When an ordered monolayer of the amine C8H19N (R-NH2 → RNH2*, R = octyl) on pristine (111) facet of Cu (surface density 5.21 molecules per nm², 2 in each cell) is calculated with r2SCAN+rVV10 on rev-vdW-DF2 geometries (remark: not checked against measurements; not every molecule is bonded to the surface), the reaction energy per molecule relative to the uncoated surface and gas-phase molecules (negative = favorable) is -1.26 eV.
When an ordered monolayer of the aminosilane C12H29NSi (O-H* + R-SiMe2(NMe2) → O-SiMe2R* + HNMe2, R = octyl) on hydroxylated (0001) surface of α-Al2O3 with a bridging OH coverage of 15.3 per nm² (surface density 2.56 molecules per nm², 2 in each cell) is calculated with optB88-vdW on rev-vdW-DF2 geometries (remark: not checked against measurements), the reaction energy per molecule relative to the uncoated surface and gas-phase molecules (negative = favorable) is -1.09 eV.
When an ordered monolayer of the sulfonic acid C18H38O3S (R-SO3H → RSO3* + ½ H2, R = octadecyl) on pristine (110) facet of Mo (surface density 3.58 molecules per nm², 1 in each cell) is calculated with optB88-vdW on rev-vdW-DF2 geometries (remark: not checked against measurements), the reaction energy per molecule relative to the uncoated surface and gas-phase molecules (negative = favorable) is -4.62 eV.